Simulation summary

Compound & Space group & Case & Functional & Remark & Result \\
\hline
gas-phase reaction Hf(N(CH3)2)3Cp → Hf(N(CH3)2)2(CH3N)Cp + CH3 & - & - & optB88-vdW//PBE0-D3(BJ) & not checked against measurements & reaction enthalpy at 298 K 304.4 kJ/mol \\
silicon (100)-(2×1) with a single hydrogen on each dimer atom & - & etch step H2O2(g) → H2O (near the surface, with no covalent bond to it) + O (on its neighbour Si and a further Si), with the surface's Si-Si parted (the first reaction of H2O2 near the Si-Si back bond of (*Si)2(*SiH)SiH), 1.18 nm² supercell & HSE06-D3(BJ)//r2SCAN+rVV10 with a ωB97M-V cluster correction & not checked against measurements & adsorption energy before reaction (negative if bound) -0.27 eV; reaction energy (from the separated reactants to the product) -5.07 eV \\
K–Cd pair (neutral atoms, isolated) & - & lowest of the calculated electronic states & scalar-relativistic r2SCAN & - & highest occupied orbital energy (1.2 Å apart) -2.79 eV; highest occupied orbital energy (1.3 Å apart) -2.72 eV; highest occupied orbital energy (1.4 Å apart) -2.63 eV; highest occupied orbital energy (1.5 Å apart) -2.53 eV; highest occupied orbital energy (1.6 Å apart) -2.44 eV; highest occupied orbital energy (1.8 Å apart) -2.27 eV \\
the gas-phase dissociative ionization e⁻ + BBr3(thf) → BBr2(thf)⁺ + Br + 2 e⁻ & - & thf: tetrahydrofuran & PBE0-D3(BJ)//ωB97X-D3(BJ) & not checked against measurements & thermochemical threshold energy at 0 K 9.11 eV \\
the reaction Al(CH3CH(CH2)CH3)2Br* → Al(CH3CH(CH2)CH3)Br* + CH3CH(CH2)CH3* on Al-terminated Al3Ti(110) & - & - & r2SCAN+rVV10//rev-vdW-DF2 & this method puts whole depositions too far uphill & reaction energy (each species adsorbed separately) -0.18 eV \\
an O vacancy in amorphous InGaZnO4 of low density (5.24 g/cm³) & - & 168-atom sample no. 4 & DD-PBE0 & a learned potential made the glass; not checked against measurements & long-range migration barrier from the deepest site (charge +2) 1.96 eV \\
hydrogen transfer step MeC(NiPr)2* + CH$_3$CH$_2$OH* → MeC(NiPr)(NHiPr)* + CH$_3$CH$_2$O* on Co(0001) & - & HiPr-amd: N,N'-diisopropylacetamidine, iPr-amd: N,N'-diisopropylacetamidinate & harmonic transition-state theory on rev-vdW-DF2 & this method missed its lab check on barriers & log10 of the forward rate constant in s⁻¹ (200 °C, per site at unit coverages) 10.4; log10 of the forward rate constant in s⁻¹ (300 °C, per site at unit coverages) 10.6; log10 of the forward rate constant in s⁻¹ (400 °C, per site at unit coverages) 10.7; log10 of the backward rate constant in s⁻¹ (300 °C, per site at unit coverages) 8.2 \\
a-InGaZnO (In:Ga:Zn = 2:3:1) & - & Ga atom (bonded to 4 O; 3.32 Å from the defect) at interstitial H (charge +1; as a hydroxyl; nearest metals In at 2.7 Å, In at 2.8 Å, In at 2.9 Å, In at 2.9 Å and In at 3.0 Å) & DFT (r2SCAN) & such values missed their lab check; a learned potential made the glass & quadrupole coupling C_Q of ⁷¹Ga 11.7 MHz; field-gradient asymmetry η 0.30 \\
amorphous HfO$_2$ with 6.7 OH/nm² & - & reaction [C5H7O2]* + Hf(MeCp)2Me(OMe) → Me* + [C5H7O2]Hf(MeCp)2(OMe)* (Hf(MeCp)2Me(OMe) = methoxo(methyl)bis(methylcyclopentadienyl)hafnium) at a full inhibitor layer of acetylacetone (enol) (bound by Hacac + OH* → C5H7O2* + H2O; 3.3 per nm²), in-plane cell area 1.19 nm², pressure of the gas 10 Pa & transition-state theory on ωB97M-V//r2SCAN+rVV10 & not checked against measurements; a product has no bond to the surface, and might desorb; an unconfirmed saddle; one patch of a glass that a learned potential made; with estimated vibrations & log10 of the reverse rate constant in s⁻¹ (250 °C) -0.2 \\
amorphous Ta$_2$O$_5$ with 4.7 OH/nm² & - & reaction [C2H5O]* + Ru(EtCp)2 → EtCp* + [C2H5O]Ru(EtCp) (Ru(EtCp)2 = bis(ethylcyclopentadienyl)ruthenium) at a full inhibitor layer of ethanol (bound by EtOH + OH* → C2H5O* + H2O; 4.7 per nm²), in-plane cell area 1.27 nm², pressure of the gas 10 Pa & transition-state theory on optB88-vdW//r2SCAN+rVV10 & not checked against measurements; from a constrained structure, not a true saddle; one patch of a glass that a learned potential made; the products lie above the transition state; the slab has a lower form; with estimated vibrations & Arrhenius activation energy of the reaction from the adsorbed state (250 °C) 2.69 eV; log10 of the rate constant of the reaction from the adsorbed state in s⁻¹ (250 °C) -13.9; log10 of the reaction probability per collision (250 °C) -25.0 \\
a-SiO$_2$/a-InGaZnO$_4$ stack & - & O atom (bonded to 2 Ga at 1.82 to 1.92 Å and 1 In at 2.18 Å; 5.1 Å into the amorphous InGaZnO4 from the interface) in a stack & hybrid DFT (HSE06) & one small model of the interface & intrinsic-atomic-orbital (IAO) charge of O (ground state) -0.81 e \\
F–Mn pair (neutral atoms, isolated) & - & lowest of the calculated electronic states & scalar-relativistic r2SCAN & - & energy of the next electron configuration found above the lowest (0.15 Å apart) 0.98 eV; energy of the next electron configuration found above the lowest (0.2 Å apart) 0.42 eV; energy of the next electron configuration found above the lowest (0.4 Å apart) 0.12 eV; energy of the next electron configuration found above the lowest (0.45 Å apart) 0.24 eV; energy of the next electron configuration found above the lowest (0.5 Å apart) 0.02 eV; energy of the next electron configuration found above the lowest (0.6 Å apart) 0.16 eV \\
a-InGaZnO (In:Ga:Zn = 1:2:1) & - & O atom (neighbours Ga at 1.86 Å (which has 5 O), Zn at 1.88 Å (4 O), In at 2.20 Å (5 O); 3.08 Å from the defect) at an O vacancy (charge 0; the missing O was bonded to 3 In; nearest metals In at 1.8 Å, In at 2.0 Å, In at 2.6 Å, Ga at 3.4 Å and Ga at 4.0 Å) & r2SCAN with half a core hole & such values missed their lab check; a learned potential made the glass; includes a lasting rearrangement of the glass & shift of the onset of the O K-edge absorption (relative to the same atom without the defect) -0.32 eV; shift of the centroid of the O K-edge absorption (relative to the same atom without the defect) -0.01 eV \\
H interstitial in amorphous In-Ga-Zn-O (In:Ga:Zn = 2:2:1) & - & mean over samples, E$_F$ = E$_{CBM}$, vs. ½H$_2$ & HSE06 (relaxed in HSE06) & a learned potential made the glass; the activation energy is too high, to judge by measurements & lowest formation energy plus long-range migration barrier (charge +1) 0.31 eV \\
clean W(110) surface & - & tetraisopropoxohafnium adsorbed, surface cell area 1.48 nm² & r2SCAN+rVV10 & - & change in the cell's dipole moment on adsorption (positive if its positive end points outward) 1.23 e Å; change in work function on adsorption -1.50 eV; zero-point correction to the adsorption energy -0.03 eV; harmonic entropy of adsorption (250 °C, 1 bar) -289 J/(mol K) \\
C54-titanium disilicide & - & Zn–vacancy pair moving on the Ti sublattice, path: the lowest for long-range travel along one line & DFT (PBEsol) & not checked against measurements & lowest principal value of the saddle's elastic dipole less the ground state's orientation average (positive if it expands the crystal) 2.8 eV; middle principal value of the saddle's elastic dipole less the ground state's orientation average (positive if it expands the crystal) 9.6 eV; highest principal value of the saddle's elastic dipole less the ground state's orientation average (positive if it expands the crystal) 15.7 eV \\
bare W(110) versus amorphous Si3N4 with 4.3 NH2 and 4.3 NH per nm² & - & initial uptake of (tert-butylimido)tris(dimethylamido)tantalum after the inhibitor aniline (100 Pa; a full layer wherever it stays), precursor at 10 Pa & transition-state theory on r2SCAN+rVV10 (no better than guessing on published processes) & this method missed its lab check on sticking probabilities; first steps on ideal surfaces, not a film's selectivity; one patch of a glass that a learned potential made; the slab has a lower form; this approach missed its lab check on selectivity; uptake on W(110) is rough & log10 of the uptake rate on W(110) over that on Si3N4 (150 °C) -0.7; log10 of the uptake rate on W(110) over that on Si3N4 (250 °C) -1.0; log10 of the uptake rate on W(110) over that on Si3N4 (350 °C) -1.2 \\
TiN (titanium nitride) & Fm-3m & Si randomly substituted for Ti, 24% of Ti sites, equivalent to 12.0 per 100 total lattice sites, no thermal vibrations, isotropic average & LDA + Kubo-Greenwood on PBEsol geometries & not checked against measurements & residual resistivity 113 μΩ cm; residual resistivity per defect concentration 9.4 μΩ cm per % of sites \\
gas-phase reaction ZrI(OMe)3 → Zr(OMe)3 + I & - & - & PBE0-D3(BJ) & not checked against measurements & bond dissociation enthalpy at 298 K 355.6 kJ/mol; reaction entropy at 298 K and 1 bar 149 J/(mol K) \\
the aqueous cleavage of the Si-H bond of SiH3-H by HF & - & 3 further explicit waters, etchant at 1 mol/L, associative path & ωB97M-V/SMD//B3LYP-D4 & this method missed its lab check & Gibbs energy of the reactant complex relative to the separated reactants (25 °C) 25.3 kJ/mol; Gibbs energy of the intermediate relative to the separated reactants (adduct, 25 °C) 83.5 kJ/mol; Gibbs energy of the product complex relative to the separated reactants (25 °C) -48.2 kJ/mol \\
adsorbed AlH(CH$_3$)$_2$ on the aluminum-terminated (001) surface of θ-phase CuAl$_2$ precovered by 21.9 copper atoms per square nanometer & - & supercell area of 1.46 nm² & rev-vdW-DF2 & the surface itself rearranges; the layer rearranges into a lower form than its reference; it may split as it lands; the layer has a lower arrangement that the search missed; the layer is metastable & net Bader charge on the adsorbate 0.21 e; work function change on adsorption -0.32 eV; highest harmonic wavenumber of the adsorbate 3014 cm-1 \\
gas-phase reaction Ti(C5Me5)(OMe)3 + SiH4 → Ti(C5Me5)H(OMe)2 + SiH3(OMe) & - & - & CCSD(T)//PBE0-D3(BJ) & not checked against measurements & reaction enthalpy at 298 K 44.1 kJ/mol \\
SH⁻ + Sb DEA channel of gaseous Sb(SH) & - & - & CCSD(T)//ωB97X-D3(BJ) & not checked against measurements & thermochemical threshold energy at 0 K -0.01 eV \\
interlayer of carbon (7.8 atoms/nm²) sandwiched between two (001) surfaces of B20-type CoSi & - & stacking from bottom to top, close-packed rows parallel & DFT (r2SCAN) & an idealized interface; a lower structure may exist & mean Bader charge of the interlayer's C atoms -0.53 e; shortest C-Si distance 2.00 Å; shortest C-Co distance 1.82 Å \\
AlN & P63mc & ordered alloy with Ga on 1 of 2 Al sites, wurtzite structure, neutral AlGaN2 cell of symmetry P3m1, Ga fills whole (0001) planes, in shear on (10-10) along [-12-10], other stresses relaxed & DFT (r2SCAN) & on a coarse k-mesh that may miss the band edges & band gap (from the highest filled to the lowest empty level, so zero if the guest adds carriers, at r2SCAN's highest stress) 2.54 eV \\
gas-phase dissociative ionization e⁻ + TaCl5(NHMe2) → TaCl4(NHMe2)⁺ + Cl + 2 e⁻ & - & - & ωB97M-V//ωB97X-D3(BJ) & not checked against measurements & thermochemical threshold energy at 0 K 10.28 eV \\
wurtzite GaN with Sr on 12.5% of the cation sites and Ge on 12.5% of the cation sites & - & stress-free, one quasi-random Ga36Sr6Ge6N48 cell, single domain & DFT-LDA & not checked against measurements & piezoelectric constant e33 0.80 C/m²; piezoelectric constant e31 -0.35 C/m²; piezoelectric constant e15 -0.34 C/m²; piezoelectric constant e31,f of a clamped film -0.61 C/m² \\
wurtzite AlN with Ca on 16.7% of the cation sites and Si on 16.7% of the cation sites & - & (0001) film at -1% biaxial strain, one quasi-random Al32Ca8Si8N48 cell & HSE06 on r2SCAN+rVV10 geometries & this method missed its lab check & computed band gap (counting any defect levels) 3.75 eV \\
an isolated pair of neutral H and Cr atoms & - & lowest electronic state found, relative to the separate atoms & scalar-relativistic Hartree-Fock & not checked against measurements & interaction energy (0.6 Å apart) 38.44 eV; interaction energy (0.7 Å apart) 23.50 eV; interaction energy (0.8 Å apart) 14.93 eV; interaction energy (0.9 Å apart) 9.292 eV; interaction energy (1 Å apart) 5.534 eV; interaction energy (1.1 Å apart) 3.004 eV \\
reactant complex of the gas-phase reaction Si(CH3)2(N(CH3)2)2 + Si(OH)(OSiH3)3 → Si(OH)(CH3)2(N(CH3)2) + Si(OSiH3)3(N(CH3)2) & - & singlet; second reactant: a molecular model of a lone silanol; surface modeled: silica & ωB97M-V//ωB97X-D3(BJ) & not checked against measurements & enthalpy at 298 K relative to the separated reactants -50.8 kJ/mol \\
MoF$_5$/Mo(111) & - & - & RPBE//rev-vdW-DF2 & the same calculation in rev-vdW-DF2 missed its lab check on binding energies; some starts fell apart, so it may be short-lived & harmonic free energy of adsorption at 10 Pa (200 °C) -1.97 eV; harmonic free energy of adsorption at 10 Pa (300 °C) -1.66 eV; harmonic free energy of adsorption at 10 Pa (400 °C) -1.37 eV \\
V_O near the a-HfO$_2$/a-In$_2$O$_3$ interface & - & 2.6 Å into the amorphous In2O3 from interface 2, total charge +1, reaction: H in the O vacancy → the vacancy + H on a nearby anion & DFT (r2SCAN) & one path at one site in one model; may include a change elsewhere in the stack; only H's modes are counted; not checked against measurements & zero-point correction to the forward barrier (with hydrogen) -0.082 eV; zero-point correction to the forward barrier (with deuterium) -0.058 eV; zero-point correction to the reverse barrier (with hydrogen) -0.212 eV; zero-point correction to the reverse barrier (with deuterium) -0.150 eV; zero-point correction to the reaction energy (with hydrogen) 0.130 eV; zero-point correction to the reaction energy (with deuterium) 0.092 eV \\